First-principles data

Within DFT-PBEsol, an As dopant on a Si site (AsSi) (site 2 of 4) in SnSi4 [C2/c] (1 in every 24 substituted) is found to have a calculated gap between filled and empty levels of 0.000 eV. Ga4BiSb3S8 [R-3m] was studied in PET-OMat-S (machine-learned potential), where its shear modulus (Hill average) equals 20.65 GPa, its Young's modulus (Hill average) equals 54.74 GPa, its elastic constant C11 equals 85.40 GPa, its elastic constant C12 equals 35.01 GPa, its elastic constant C13 equals 43.20 GPa and its elastic constant C33 equals 61.05 GPa. When CaMoO4 (I41/a) is measured, the formation enthalpy is -1541.4 kJ/mol (single crystal, 298 K). scheelite-type CaMoO4 [I41/a] was studied in LAK (remark: doubtful: it includes the strain energy of another functional's geometry), where its formation energy equals -2.89 eV per atom. Within DFT-HSE06, a CdGa2HfO6(10-10) slab [P-3m1] (11.9 Å thick film) is found to have a calculated band gap of 2.79 eV. Within DFT-PBEsol, the neutral Cd vacancy (VCd) (site 2 of 4) in Cd2HgTe3 [Cm] (pure-element reservoirs, 36-atom supercell) is found to have a formation energy of 2.23 eV. Within CAM-B3LYP, Te4O9 [R-3] is found to have a calculated widest gap near the Fermi level of 6.457 eV and a calculated gap between filled and empty levels of 6.457 eV. A 2D form of Mo3S5Te was studied in DFT (LDA) (remark: doubtful), where its ionization energy equals 5.29 eV. A15 trimolybdenum silicide was studied in r²SCAN+SOC, where its density of states within about 0.4 eV of the Fermi level equals 0.468 states/eV per atom. A neutral Al antisite on the Mg site (AlMg) (next to 11 Al and 1 Mg) in Mg3Al13 [Amm2] (32 atoms/cell) was studied in DFT-r2SCAN (remark: doubtful: the k-mesh, or the interpolation on it, may be too coarse), where its density of states within about 0.4 eV of the Fermi level equals 0.320 states/eV per atom. Within DFT-r2SCAN, a neutral Mg antisite on the P site (MgP) in SrMgPd5P2 [P4/mmm] (36 atoms/cell) is found to have a density of states within about 0.4 eV of the Fermi level of 0.334 states/eV per atom. The neutral Sc vacancy (VSc) (site 2 of 4) in Sc5Al3N8 [P2/m] (32 atoms/cell) was studied in DFT-HSE06, where its calculated gap between filled and empty levels equals 0.000 eV. Within DFT-r2SCAN, a Hg dopant on an In site (HgIn) (site 2 of 3) in YSc3In3N7 [Cm] (1 in every 9 substituted) is found to have a substitution energy of 3.41 eV. A Sn dopant on a Cr site (SnCr) in potassium chromite [C2/m] (1 in every 8 substituted) was studied in TASK, where its largest spin moment on one atom equals 3.145 μB. Within HISS, ZrTaTiWC4 [Cm] is found to have a calculated band gap of 0.00 eV. Within DFT-r2SCAN, Fe4Pt5Ni4 [I4/m] is found to have a density of states within about 0.4 eV of the Fermi level of 0.657 states/eV per atom, a spin polarisation near the Fermi level of -57.22 % and a largest spin moment on one atom of 3.343 μB. Within DFT-r2SCAN, a Ga2SiS(110) slab [I-42d] (11.7 Å thick film) is found to have an electron affinity of 4.10 eV. Ba2Zn2Al [C2/m] was studied in DFT-r2SCAN, where its shortest distance between two atoms equals 2.472 Å. Within DFT-HSE06, an InGaAl3Sb5(11-20) slab [R3m] (6.6 Å thick film) is found to have an electron affinity of 4.59 eV. A neutral Ga vacancy (site 1 of 2) in In3GaTe2Se2 [P3m1] (48-atom cell) was studied in rVV10, where its mean outward shift of the defect site's first shell of neighbours equals 0.161 Å and its largest shift of a host atom equals 0.593 Å. ScNbP [Pnma] was studied in DFT-PBEsol, where its density of states within about 0.4 eV of the Fermi level equals 0.499 states/eV per atom. Within HSE12s, Zr4MoIr3 [I4/mmm] is found to have a density of states within about 0.4 eV of the Fermi level of 0.328 states/eV per atom. a V5Ga3(100) slab [I-4m2] (9.1 Å thick film) was studied in DFT-HSE06, where its density of states within about 0.2 eV of the Fermi level equals 0.493 states/eV per atom. a Mg2Nb2O7(110) slab [C2/m] (15.5 Å thick film) was studied in DFT-r2SCAN, where its electron affinity equals 4.13 eV. The neutral N vacancy (VN) in HgZnC4N4S4 [P1] (28 atoms/cell) was studied in HISS (remark: doubtful), where its calculated widest gap near the Fermi level equals 1.766 eV.